DFT results

Ba<sub>2</sub>CaUO<sub>6</sub> (#14) by DFT (r2SCAN) → ratio of the lattice thermal conductivity in r2SCAN at 300 K in the best direction to that in the worst 1.2, lattice thermal conductivity in r2SCAN at 300 K in the worst direction 1.40 W/(m K), mean width of the phonons, as a share of their frequency, in r2SCAN at 300 K 4.4 %, lattice thermal conductivity in its best direction at 300 K by the Boltzmann equation in r2SCAN 1.62 W/(m K), free path beyond which half of the heat is carried at 300 K by the Boltzmann equation in r2SCAN 11.2 nm, mean lattice thermal conductivity with one isotope of each element at 300 K by the Boltzmann equation in r2SCAN 1.53 W/(m K)
CaCo<sub>2</sub>PtO<sub>6</sub> (#5) by DFT (r2SCAN) → ratio of the lattice thermal conductivity in r2SCAN at 300 K in the best direction to that in the worst 6.1, lattice thermal conductivity in r2SCAN at 300 K in the worst direction 4.67 W/(m K), mean width of the phonons, as a share of their frequency, in r2SCAN at 300 K 0.6 %, lattice thermal conductivity in its best direction at 300 K by the Boltzmann equation in r2SCAN 28.61 W/(m K), free path beyond which half of the heat is carried at 300 K by the Boltzmann equation in r2SCAN 70.3 nm, mean lattice thermal conductivity with one isotope of each element at 300 K by the Boltzmann equation in r2SCAN 20.73 W/(m K)